the Al3 Ni1 (113̄) surface in C2/m (spin-restricted) was studied in r2SCAN, where its γ_surf equals 1.25 J m-2.
Within r²SCAN+rVV10, the F48 I1 Sb15 (100) surface in Cm is found to have a γ_surf of 0.23 J m-2.
the Ge4 Lu7 O20 Tl1 (110) surface in Pc was studied in r2SCAN, where its γ_surf equals 1.11 J m-2.
Within r2SCAN, the Ag1 Cd1 Mg1 Se4 Tl1 (110) surface in Pc is found to have a γ_surf of 0.32 J m-2.
the C1 O2 Sc3 (010) surface in Immm was studied in r2SCAN, where its γ_surf equals 1.70 J m-2.
the Al5 Mo7 N14 (201) surface in C222₁ was studied in r2SCAN, where its γ_surf equals 2.42 J m-2.
the As16 Be1 Ca7 Mn16 (100) surface in Pm was studied in r2SCAN, where its γ_surf equals 1.06 J m-2.
The (010) surface of Ni2SnAs in Pbcm (no spin) was studied in r²SCAN+rVV10, where its γ_surf equals 1.33 J m-2.